Formula, Space group, System, Functional, Remark, Result
bare molybdenum(110), -, "reaction Mo(NMe2)4 → Mo(NMe2)3* + NMe2* (Mo(NMe2)4 = tetrakis(dimethylamido)molybdenum) at a full inhibitor layer of acetylacetone (enol) (bound by Hacac → C5H7O2* + ½ H2; 3.3 per nm²), 1.54 nm² cell", rev-vdW-DF2//r2SCAN+rVV10, "not checked against measurements; from a constrained structure, not a true saddle; the inhibitors move aside, over an unknown barrier", "energy of the transition state with respect to the separated reactants 4.54 eV; barrier height measured from the adsorbed state 5.16 eV; change in transition-state energy due to the inhibitor (inhibited − uninhibited, most favorable site on each) 8.39 eV"
α-cristobalite SiO2(101) surface with 4.9 single silanol groups per nm², -, "surface O atom (bonded to H and Si, and to Al of the adsorbate; donating an H bond to O; 0.1 Å below the adsorbate-free surface's top heavy atom) beside intact adsorbed AlBr3, coverage 0.61 per nm²", r2SCAN on r2SCAN+rVV10 geometries, -, atoms-in-molecules (AIM) charge on O in the ground state -1.56 e; q_Bader(O) with the core hole (hole charge included) -0.96 e
"gas-phase electron–TaCl4(OSiH3) collision process yielding the TaCl3(OSiH3)⁺ fragment ion, a neutral Cl atom and 2 free electrons", -, -, r2SCAN-D4//ωB97X-D3(BJ), not checked against measurements, thermochemical threshold at 0 K 10.39 eV
"Si adatom layer on the Al-terminated (001) face of the θ phase, CuAl2", -, 1.46 nm² cell, rev-vdW-DF2, at best metastable in rev-vdW-DF2, work function at a coverage of 16.4 per nm² 4.60 eV; layer-averaged Bader charge of the adsorbates at a surface density of 16.4 nm⁻² -0.33 e; work function at a coverage of 17.8 per nm² 4.60 eV; layer-averaged Bader charge of the adsorbates at a surface density of 17.8 nm⁻² -0.30 e
near-interface oxygen vacancy in a-SiO2/a-InGaZnO4, -, "0.7 Å into the amorphous InGaZnO4 from interface 2, at a site bonded to 1 In + 1 Si + 1 Zn", HSE, one site in one model; one charge is only metastable; the glass itself may hold the carrier; a lower structure may be missing; this method missed its lab check, "Et − Ev (+2/+1), a-InGaZnO4 3.46 eV; energy from the +2/+1 transition level up to the amorphous InGaZnO4 CBM -0.84 eV; Et − Ev (+2/+1), a-SiO2 4.62 eV; energy from the +2/+1 transition level up to the amorphous SiO2 CBM 2.85 eV; Et − Ev (+2/0), a-InGaZnO4 3.21 eV; energy from the +2/0 transition level up to the amorphous InGaZnO4 CBM -0.59 eV"
aqueous cleavage of the Ge-Si bond of Ge(OSiH3)3-SiH3 (a cluster model of SiGe under its native oxide) by F⁻, -, "3 further explicit waters, etchant at 1 mol/L, an alternative to the lowest path found, associative path", ωB97M-V/C-PCM//B3LYP-D4, "this method missed its lab check; rough, as a constrained structure stands in for a saddle; ωB97M-V's barriers for Ge and SiGe are far above those from measured etch rates", activation free energy at 25 °C (largest rise from the reactants or any earlier minimum) 155.3 kJ mol⁻¹
wurtzite AlN with Gd on 33.3% of the cation sites, -, "(0001) film at -3% biaxial strain, one quasi-random Al32Gd16N48 cell", r²SCAN, the same calculation in r2SCAN+rVV10 missed its lab check, thickness coupling coefficient kt² 2.8 %
isolated neutral O–Hg diatomic system, -, "lowest electronic state found, spin-unrestricted", scalar-relativistic MP2, unlike r2SCAN's, N↑ − N↓ at 2 Å separation 0.00
a-InGaZnO4 obtained at a quenching rate of 3 K ps⁻¹, -, "O atom (bonded to 1 In, 1 Ga and 1 Zn; 3.99 Å from the defect) at interstitial H (charge -1; as a hydroxyl; nearest metals Ga at 2.2 Å, In at 2.5 Å, Zn at 2.6 Å, Ga at 2.7 Å and Ga at 2.8 Å)", r²SCAN, "such values missed their lab check; a learned potential made the glass; it may ionize in a larger cell; metals trap two of the electrons, and in HSE06 such forms are almost never as stable as charge +1; includes a lasting rearrangement of the glass", ¹⁷O quadrupole coupling constant (C_Q) 5.23 MHz; EFG tensor asymmetry 0.56
"amorphous multicomponent oxide with In, Ga and Zn cations in a mole ratio of 1:2:1", -, "Ga atom (bonded to 5 O; 2.42 Å from the defect) at interstitial H (charge -1; as a hydroxyl; nearest metals Ga at 2.4 Å, Zn at 2.5 Å, Zn at 2.5 Å, In at 2.6 Å and Ga at 2.8 Å)", r²SCAN, "such values missed their lab check; a learned potential made the glass; metals trap two of the electrons, and in HSE06 such forms are almost never as stable as charge +1", nuclear quadrupole coupling constant C_Q of ⁷¹Ga -12.3 MHz; EFG tensor asymmetry 0.76
bare Rh(111), -, "F atom (bonded to 3 Rh of the surface; one of 2 alike) of reacted XeF2 (split into Xe (on Rh) and 2 × F (on Rh)), coverage 1.01 per nm²", PBEsol ΔSCF on r2SCAN+rVV10 geometries, not checked against measurements; other products may be lower, F 1s binding energy shift relative to F bonded to Xe in gas-phase XeF2 (work function of the adsorbate-free surface added) -3.30 eV
gas-phase reaction CF3Cl → CF3 + Cl, -, -, PBE0-D3(BJ), -, "interatomic distance from carbon to the chlorine atom of the leaving ligand in the reactant 1.755 angstrom; total Wiberg-Mayer bond order to the dissociating ligand 1.00; relaxed force constant (1/compliance constant) of the scissile bond 315 N/m; atoms-in-molecules (AIM) charge on the leaving ligand in the reactant -0.15 e; vertical bond dissociation energy, electronic energy only 367 kJ mol⁻¹"
the aqueous oxidation of the Si-Si bond of SiH2(OH)-SiH(SiH3)2 (a cluster model of silicon) by H2O2, -, "3 further explicit waters, etchant at 1 mol/L, multistep oxidation", ωB97M-V/SMD//B3LYP-D4, "this method missed its lab check; in ωB97M-V/SMD it lies below a neighboring minimum, so is no barrier from that side", free energy of TS1 (Si–O formation with H transfer) relative to the isolated reactants at 25 °C 69.2 kJ mol⁻¹
the Lu vacancy on Lu-terminated C15 Al2Lu(100), -, "ideal cut, lowest-energy termination", PBEsol + transition-state theory with r2SCAN vibrations, the same calculation in r2SCAN missed its lab check on pure metals' adatoms; a lower path may exist; this ideal face wouldn't be stable in equilibrium, log₁₀[D/(cm² s⁻¹)] of the defect itself at 300 °C in the slower of two perpendicular surface directions -26.2
"gas-phase electron–CH2F2 collision process yielding the CHF2⁺ fragment ion, a neutral H atom and 2 free electrons", -, -, r2SCAN-D4//ωB97X-D3(BJ), -, thermochemical threshold at 0 K 12.88 eV
gas-phase reaction [VI4]2 → 2 VI4, -, -, ωB97M-V//PBE0-D3(BJ), not checked against measurements; a ground state's spin is unsure; the dimer is a loose pair, "dissociation enthalpy at 298 K 21.3 kJ mol⁻¹; reaction Gibbs energy, ΔrG, at T = 298 K and p = 1 bar -33 kJ mol⁻¹; reaction Gibbs energy, ΔrG, at T = 500 K and p = 1 bar -74 kJ mol⁻¹; reaction Gibbs energy, ΔrG, at T = 700 K and p = 1 bar -117 kJ mol⁻¹"
the (201)[010] symmetric tilt grain boundary in C11b MoSi2, -, -, RPBE, not checked against measurements, specific grain boundary energy 1.877 J m⁻²
surface reaction SiHCl2* → SiHCl* + Cl* on the Si-terminated PtSi(011) surface (axes b < a < c), -, -, r2SCAN+rVV10//rev-vdW-DF2, the same calculation in rev-vdW-DF2 missed its lab check; no saddle was found on the path, proposed-path barrier height above the adsorbed initial state 0.37 eV
gas-phase reaction SiClI3 → SiClI + I2, -, -, rev-vdW-DF2//PBE0-D3(BJ), not checked against measurements, enthalpy of reaction at 298 K 247.4 kJ mol⁻¹
ZnO (P63mc) with Si on 2.78% of the Zn sites (1.2×10²¹ cm⁻³), -, "periodic array of neutral dopants, at the undoped r2SCAN lattice, no spin-orbit coupling", TASK on r2SCAN geometries, not checked against measurements, "band velocity renormalization v/v_undoped at the Fermi surface (corrected for Brillouin-zone folding) 0.99; unfolded-band spectral weight at kF 96 %; Si contribution to the band at the Fermi level 0.7 %; projected weight of the undoped band on the atom to be replaced, at the Fermi surface 1.2 %"
α-Al2O3, R-3c, interstitial Cu, DD-RSH-CAM, -, nearest-neighbor Cu-O distance (charge state +3) 1.89 angstrom; nearest-neighbor Cu-O distance (charge state +2) 1.91 angstrom; nearest-neighbor Cu-O distance (charge state +1) 2.03 angstrom; nearest-neighbor Cu-O distance (charge state -1) 2.07 angstrom
"lutetium-doped AlN, hexagonal BN-like polymorph with planarity enforced, 16.7% cation-site doping", -, "clamped to the wurtzite phase's (0001) plane at -2% biaxial strain, one quasi-random Al40Lu8N48 cell", HSE06 on r2SCAN+rVV10 geometries, this method missed its lab check, computed bandgap (counting any defect levels) 3.56 eV
Pca21-phase HfO2 doped with 3.12% Gd and 3.12% Sc (cation-site basis) and containing 1.56% compensating O vacancies (O-site basis), -, "stress-free, one quasi-random Hf30GdScO63 cell, uniform polarization reversal with oxygen crossing the cation planes, through Pbcm", r2SCAN+rVV10, 4f levels left out, VTS per cation 32.69 Å3; computed bandgap (at the transition state) 3.81 eV
amorphous gallium-zinc oxide (1:5 Ga:Zn), -, "O atom (bonded to 1 Ga and 2 Zn; to 1 Ga and 3 Zn without the defect; 3.04 Å from the defect) at interstitial H (charge -1; as H on metal; nearest metals Zn at 1.7 Å, Zn at 2.0 Å, Zn at 2.2 Å, Zn at 3.0 Å and Ga at 3.2 Å)", HSE06 on r2SCAN geometries, such values missed their lab check; a learned potential made the glass; usually not the lowest form at this charge, ¹⁷O quadrupole coupling constant (C_Q) 3.11 MHz
"aqueous conversion of [Fe(C4H5O4)(OH)(H2O)4]⁺ (octahedral, sextet, ligand bound by 1 carboxyl O, protonated at carboxyl O) to [Fe(C4H4O4)(H2O)4]⁺ (octahedral, sextet, ligand bound by 2 carboxyl O)", -, "balanced by liquid water; ligand, in any protonation state: succinate", ωB97M-V/SMD//B3LYP-D4 with no outer waters, not checked against measurements, ΔG° at 25 °C 10.6 kJ mol⁻¹
the gas-phase dissociation [AlMe2Cl]2 → AlMe2Cl + AlMe2Cl, -, -, ωB97M-V//ωB97X-D3(BJ), not checked against measurements, BDE(0 K) 1.31 eV
"clean Si(001)-2×1, with one As atom just under the site", -, "reaction AsH3(g) → AsH2* + H* (dissociative adsorption) at the two atoms of one dimer (bare Si and bare Si), 2.36 nm² cell", transition-state theory on rev-vdW-DF2//r2SCAN+rVV10, r2SCAN+rVV10 missed its lab check on barriers, log10 of the rate constant in s⁻¹ from the adsorbed state at 800 °C 10.1; log10 of the rate constant in s⁻¹ from the adsorbed state at 1000 °C 10.5
monolayer In2Se3 with the α-In2Se3-type structure, -, "relaxed from a polar start, fourfold metal below and sixfold above", PBEsol with spin-orbit coupling, not checked against measurements; another form is lower than the polar one, VB edge position at Γ relative to E_vac on the upper side -6.291 eV; energy of the conduction band bottom at the zone centre with the top-side vacuum level set to zero -5.523 eV
reaction RuO4* → RuO3* + O* on Al-terminated RuAl(100) precovered with 2.8 CH3 per nm², -, 1.07 nm² cell, RPBE//rev-vdW-DF2, "the barrier may be too high, as the path starts above the reactants' lowest state", "ETS relative to the gas-phase reactant -4.85 eV; ΔΔE_TS (covered − clean, each vs. gas phase) 0.66 eV"
(0001)-oriented wurtzite GaN between short-circuited tantalum-terminated TaC(111) electrodes, -, "8 cation planes thick, rock-salt TaC strained to fit the film, single domain", r2SCAN+rVV10, "this method missed its lab check; an interface reacted; a band edge is near the Fermi level in r2SCAN+rVV10, so carriers may spill into the film; includes any change in the interface's bonding", Φn(P away from electrode) − Φn(P toward electrode) 0.31 eV; thick-film-scaled ΔΦB for electrons (P away from electrode − P toward electrode) 0.31 eV; effective screening length of the metal–ferroelectric interface 0.010 angstrom
Mg on Hf's site in a stack of amorphous HfO2 between TiN(001) electrodes with 5.2 more O per nm², -, "3.1 Å from the electrode's outer plane at interface 1, in the amorphous HfO2, at a site bonded to 1 N + 7 O, 8.6×10¹³ per cm²", r²SCAN, one site in one model; includes a wider rearrangement of the stack; not checked against measurements, formation energy at the electrode's Fermi level (against hcp Mg and hcp Hf) 3.08 eV
CH2CCHCCH2 on the Al/Rh-terminated (110) surface of RhAl, -, -, rev-vdW-DF2, -, minimum bond length from adsorbed-species carbon to surface rhodium 2.20 angstrom; minimum bond length from adsorbed-species carbon to surface aluminum 2.00 angstrom; length of the C–C bond in the adsorbed state 1.44 angstrom